compound & symmetry & case & theory & result \\
\hline
GaSbSTe2 & No. 6 & - & DFT (PBEsol) & mean atomic volume 28 Å3/atom \\
Ba2Ge & No. 62 & - & PET-OMAD-S (machine-learned potential) & formation energy from the elements -0.5 eV per atom \\
HfZrTi2O8 & No. 35 & -0.5% uniaxial strain along [100] & MS2 & orientationally averaged effective hole mass (harmonic average) 2.203 m_0 \\
TiSnS4 & No. 156 & at 1 GPa & MACE-MPA-0+D3(BJ) (machine-learned potential) & mean atomic volume 20 Å3/atom \\